DFT results

According to DFT-HSE06, a substitutional Ge impurity at the In site in Cu3In2Pd3 (Pmmm, #47) (site fraction 1/8) has a substitutional energy of 0.6 eV.
At the DFT-r2SCAN level, Se substituting for P in Ti4N2PSb (P-6m2) (1 in 4) shows a substitutional energy of -0.1 eV.
According to rev-vdW-DF2, a substitutional vanadium impurity at the W site (site 3 of 3) in MoW5 (P4/mmm, #123) (site fraction 1/20) (remark: doubtful: it includes the strain energy of another functional's geometry) has a substitutional energy of -0.4 eV.
According to MACE-MPA-0 (machine-learned potential), a substitutional Hg impurity at the Au site (next to 2 Au, 2 In and 6 Ni) in Au2InNi2 (C2/c, #15) (site fraction 1/12) has a substitutional energy of 0.3 eV.
At the SCAN+rVV10 level, Gd substituting for Ta in 2H-TaSe2 (P63/mmc) (1 in 8) (remark: doubtful: it includes the strain energy of another functional's geometry) shows a substitutional energy of -0.8 eV.
According to DFT-HSE06, Ag substituting for Sn in TlSnGaF6 (P3) (1 in 6) (remark: doubtful: it includes the strain energy of another functional's geometry) has a substitutional energy of 2.4 eV.
According to DFT-PBEsol, a substitutional Ca impurity at the Mg site in MgO4V2 (I4_1/amd, #141) (site fraction 1/4) (remark: not the ground state) has a substitutional energy of -0.2 eV.
According to DFT-PBEsol, a substitutional Si impurity at the Ge site (next to 5 Ge, 2 Mo and 3 W) in ordered W0.2Mo0.8Ge2 (Fmmm, #69) (site fraction 1/30) has a substitutional energy of -0.5 eV.
According to MACE-MPA-0 (machine-learned potential), Cl substituting for Se (site 1 of 2) in La6SnP2Se3 (P-1) (1 in 9) has a substitutional energy of 0.4 eV.
At the BEEF-vdW level, Al substituting for Ga in ZrNbGa (I4/mmm) (1 in 10) (remark: doubtful: it includes the strain energy of another functional's geometry) shows a substitutional energy of 0.4 eV.
According to DFT-r2SCAN, In substituting for Zn in Sr2Zn2Sb2O (P63/mmc) (1 in 12) has a substitutional energy of 1.3 eV.
At the DFT (LDA) level, Sc substituting for Ni in Ni2B (I4/mcm) (1 in 16) shows a substitutional energy of -0.2 eV.
At the r2SCAN+D3(BJ)-ATM level, a substitutional Ge impurity at the Ga site (site 1 of 2) in ordered Ga0.25Al0.75As (Cm, #8) (site fraction 1/4) shows a substitutional energy of 1.7 eV.
At the r2SCAN+D3(BJ) level, a substitutional Li impurity at the Sn site in cubic BaO3Sn (Pm-3m, #221) (site fraction 1/8) shows a substitutional energy of 6.0 eV.
At the DFT-HSE06 level, a substitutional Rb impurity at the Sr site (6-fold site) in O5SiSr3 (P4/ncc, #130) (site fraction 1/12) (remark: doubtful: it includes the strain energy of another functional's geometry) shows a substitutional energy of 5.0 eV.
At the DFT-r2SCAN level, a substitutional Sb impurity at the Si site (site 2 of 2) in Mg3N8Si3Y2 (Pm, #6) (site fraction 1/6) shows a substitutional energy of 5.7 eV.